DFT results

Crystal	Symmetry	System	Functional	Remark	Result
Cl-covered Cu(111) at a coverage of 13.7 Cl atoms/nm², starting from the clean surface	-	0.66 nm² cell	r²SCAN+rVV10	a rebuilt layer, which a real surface needn't reach; from a provisional projection	mean Cu–Cu back-bond ICOHP before modification (intact bonds, lifted surface Cu bonded to 4 added Cl) -0.92 eV; average ICOHP per intact back bond to Cu on the modified surface (raised surface Cu coordinated by 4 added Cl) -0.42 eV
two-atom system of uncharged H and Pd in free space	-	lowest electronic state found, relative to the separate atoms	scalar-relativistic r²SCAN	not checked against measurements	V(r = 0.05 Å) 8670.7 eV; V(r = 0.07 Å) 5417.5 eV; V(r = 0.1 Å) 3155.7 eV; V(r = 0.125 Å) 2180.4 eV; V(r = 0.15 Å) 1581.0 eV; V(r = 0.2 Å) 927.8 eV
pristine CoSi<sub>2</sub>(111) terminated by a complete Si–Co–Si triple layer	-	surface Co atom (bonded to H and 7 Si; 0.5 Å below the adsorbate-free surface's top heavy atom) beside reacted HI (split into I (on Co and Si) and H (on Co)), coverage 0.91 per nm²	r²SCAN+rVV10	other products may be lower	r(Co-H) 1.57 Å; shortest Co–Si bond length 2.24 Å; longest Co–Si bond length 2.37 Å
MoSi<sub>2</sub>	I4/mmm	isolated [110] wire in vacuum, 0.82 nm in diameter,, 18 atoms per repeat, as Mo6Si12	r2SCAN	this method missed its lab check on elements' work functions; magnetic here, unlike the bulk, perhaps spuriously	work function 4.70 eV
LaAl<sub>4</sub>	I4/mmm	r2SCAN structure	PBEsol + Boltzmann transport with a constant mean free path	the same calculation in r2SCAN missed its lab check	effective carrier density derived from the magnitude of the averaged Hall coefficient at 295 K 2.40 ×10²² cm⁻³; Hall mobility at 295 K divided by the mean free path in nm 2.00 cm²/Vs
two-atom system of uncharged Na and Te in free space	-	lowest electronic state found, head-on collision, by centre-of-mass energy	scalar-relativistic ωB97M-V	not checked against measurements	turning-point distance for a collision energy of 1000 eV 0.517 Å; turning-point distance for a collision energy of 3000 eV 0.3458 Å
the aqueous conversion of [Sb(C3H2O4)(OH)2(H2O)]⁻ (seesaw, singlet, ligand bound by 1 carboxyl O) to [Sb(C3H2O4)(OH)2]⁻ (seesaw, singlet, ligand bound by 2 carboxyl O)	-	balanced by liquid water; ligand, in any protonation state: malonate	r²SCAN-D4/SMD//B3LYP-D4 with no outer waters	not checked against measurements	ΔG°(25 °C) -8.7 kJ mol⁻¹
a-InGaZnO<sub>4</sub> at a low density of 5.24 g/cm³	-	O atom (of a hydroxyl; neighbours Ga at 1.88 Å (which has 4 O), Zn at 2.17 Å (4 O); H at 0.972 Å; 0.97 Å from the defect) at interstitial H (charge +1; as a hydroxyl; nearest metals Ga at 2.4 Å, Zn at 2.7 Å, Zn at 2.9 Å, Zn at 2.9 Å and Ga at 3.1 Å)	LAK on r²SCAN geometries	such values missed their lab check; a learned potential made the glass; the sign means little, as η is near 1	¹⁷O QCC (C_Q) -6.54 MHz; electric field gradient asymmetry parameter 0.82